1. complex of one oxygen vacancy and 2 hydrogen atoms near the a-Al2O3/a-InGaZn4O7 interface, distance from interface 1 into the amorphous Al2O3: 0.2 Å: TASK (remark: one site in one model; one charge is only metastable; the same calculation in HSE06 missed its lab check) trap energy E_T − E_V for the +1/0 transition, with respect to the a-InGaZn4O7 valence band -0.06 eV
2. interstitial-type O defect near the boundary of non-crystalline HfO2 on non-crystalline InGaZn4O7, 3.3 Å into the amorphous InGaZn4O7 from interface 1, bonded to 1 O + 2 Zn at charge 0, bonded to 1 Hf + 3 Zn at charge -2: TASK (remark: one site in one model; a metastable level in HSE06; the glass itself may hold the carrier; includes a wider rearrangement of the stack; the defect moves or rebonds away from this site; not converged with the cell's size; its depth differs with its charge; the same calculation in HSE06 missed its lab check) trap energy E_T − E_V for the -1/-2 transition, with respect to the a-InGaZn4O7 valence band 0.36 eV